DFT results

[B3LYP] beta-strontium orthosilicate (space group P2_1/c), Ru_Si center, 1 of 4 replaced: computed gap between the highest occupied and lowest unoccupied levels = 2.992 eV
[HSE06] GeCu2O4 (space group C2/c), Fe substituting for Cu, 1 in 8: computed gap between the highest occupied and lowest unoccupied levels = 1.208 eV, net spin magnetization integrated over the cell = 3 μB, maximum local spin moment = 3.534 μB
[r2SCAN] tetragonal Hg2STe (space group P-4m2), Cl_Te center, 1 of 8 replaced: computed gap between the highest occupied and lowest unoccupied levels = 0.000 eV
[PBEsol] monoclinic O6PbSrTi2 (space group C2/m), neutral Vac_Pb center, supercell of 40 atoms: computed gap between the highest occupied and lowest unoccupied levels = 1.029 eV
[PBEsol+D3(BJ)] rhombohedral Ga7P6Sb (space group R3m): computed gap between the highest occupied and lowest unoccupied levels = 0.022 eV
[PBEsol] triclinic Ag2BaSe3SnTe (space group P1), In_Sn center, 1 of 4 replaced: computed gap between the highest occupied and lowest unoccupied levels = 0.000 eV
[r2SCAN] tetragonal F6KMnRb2 (space group I4/m), neutral Vac_F center (4-fold site), supercell of 30 atoms: computed gap between the highest occupied and lowest unoccupied levels = 0.101 eV
[HISS] rhombohedral CdO6Sc2Sn (space group R3), neutral Vac_Sc center (site 1 of 2), supercell of 40 atoms: computed gap between the highest occupied and lowest unoccupied levels = 2.670 eV, net spin magnetization integrated over the cell = 3 μB, maximum local spin moment = 0.773 μB
[HSE06] tetragonal Li4NpO5 (space group I4/m), neutral Vac_O center (next to 4 Li and 2 Np), supercell of 30 atoms: computed gap between the highest occupied and lowest unoccupied levels = 1.294 eV, net spin magnetization integrated over the cell = 5 μB, maximum local spin moment = 2.059 μB
[HSE06] cassiterite (stannic oxide), Mo_Sn center, 1 of 8 replaced: computed gap between the highest occupied and lowest unoccupied levels = 1.012 eV, net spin magnetization integrated over the cell = 2 μB, maximum local spin moment = 1.706 μB
[HSE06] monoclinic Ga2In2P3Sb (space group Pm): computed gap between the highest occupied and lowest unoccupied levels = 0.084 eV
[HISS] monoclinic cadmium oxalate (CdC2O4) (space group P2_1/c), P_C center, 1 of 8 replaced: computed gap between the highest occupied and lowest unoccupied levels = 2.910 eV, net spin magnetization integrated over the cell = 1 μB, maximum local spin moment = 0.182 μB
[HSE06] orthorhombic Li3NpO4 (space group Fmmm), Ag_Li center (site 1 of 3), 1 of 12 replaced: computed gap between the highest occupied and lowest unoccupied levels = 2.879 eV, net spin magnetization integrated over the cell = 8 μB, maximum local spin moment = 1.732 μB
[MS-PBEl] trigonal SeSn3Te2 (space group P-3m1), Cl_Se center, 1 of 4 replaced (remark: doubtful: the moment doesn't fit the electron count, so bands are partly filled on this k-mesh): computed gap between the highest occupied and lowest unoccupied levels = 0.000 eV
[PBEsol] orthorhombic GeSiSn2 (space group I2_12_12_1): computed gap between the highest occupied and lowest unoccupied levels = 0.000 eV
[HSE06] trigonal Au2BaCaSb2 (space group P-3m1), neutral Vac_Au center, supercell of 24 atoms: computed gap between the highest occupied and lowest unoccupied levels = 0.000 eV